Calculated properties

| Formula | Space group | Case | lab value | Theory | Remark | γ_surf [J m⁻²] |
|---|---|---|---|---|---|---|
| hcp lead | - | (0001) facet, 11.7 Å film | Pb (Fm-3m): mean surface energy = 0.62 J/m² (high temperature, near melting point) | DFT-LDA | - | 0.41 |
| TiMoN2 | P-6m2 | (11-20) facet, 4.3 Å film | - | DFT-LDA | doubtful: it includes the strain energy of another functional's geometry | 3.34 |
| NaLiCl2 | R-3m | (11-20) surface, 5.6 Å film | - | PBE+D3(BJ) | doubtful: it includes the strain energy of another functional's geometry | 0.53 |
| tin (Sn) | Imma | (100) facet, 11.5 Å film | Sn (I41/amd): mean surface energy = 0.673 J/m² (at melting point, in vacuum, zero creep) | DFT (PBEsol) | doubtful: it includes the strain energy of another functional's geometry | 0.46 |
| TiMoN | I4_1md | (110) facet, 4.4 Å film | - | optB88-vdW | doubtful: it includes the strain energy of another functional's geometry | 2.92 |
| In3AlP4 | P3m1 | (11-20) facet, 6.1 Å film | - | DFT (PBEsol) | - | 0.70 |
| iron(II) oxide (FeO) | P4_2/mmc | (101) facet, 9.9 Å film | - | DFT (PBEsol) | not the ground state; doubtful: it includes the strain energy of another functional's geometry | 0.78 |
| MnP-type nickel monosilicide | Pnma | (001) facet, 8.3 Å film | - | DFT (PBEsol) | - | 2.15 |